DFT results

Q: What does transition-state theory on PBEsol with r2SCAN+rVV10's prefactor give for a single Mo adatom at an A step (with a square microfacet) of Ir(111) (remark: the same calculation in r2SCAN+rVV10 missed its lab check on barriers; the prefactor is assumed, and may be tenfold off)?
A: The interlayer mass-transport rate per path, exchange mechanism, downward, at 25 °C is 19 s⁻¹, the interlayer mass-transport rate per path, exchange mechanism, downward, at 100 °C is 3500 s⁻¹, the interlayer mass-transport rate per path, exchange mechanism, downward, at 250 °C is 1.4e+06 s⁻¹ and the interlayer mass-transport rate per path, exchange mechanism, downward, at 400 °C is 3.7e+07 s⁻¹.